When gaseous GaMe(NMe3) (name: methyl(trimethylamine)gallium) is calculated with ωB97M-V without VV10//ωB97X-D3(BJ), the net dipole moment is 3.33 D. When randomly placed Si atoms on Pd sites in Pd2Si (P-62m) (3.2 per 100 lattice sites, or 5% of the Pd sites) is calculated with DFT-PBEsol (remark: a cell changed shape, which a film might not allow), the mass density is 9.29 g cm⁻³ and the volume dilatation referred to a perfect lattice of as many sites (uncertain by no less than 0.5 percentage points) is 0.2 %.